| Crystal | Space group | Case | Method | Remark | Integrated spin density summed over all C sites [electrons] | Integrated spin density summed over all F sites [electrons] | Integrated spin density summed over all Si sites [electrons] |
|---|---|---|---|---|---|---|---|
| 3C-SiC | F4̄3m | F_C, 3C polytype, charge +2, spin 1/2, about C3v symmetry | DD-PBE0 on HSE06 geometries | probably depends on the cell's size | 0.18 | 0.05 | 0.77 |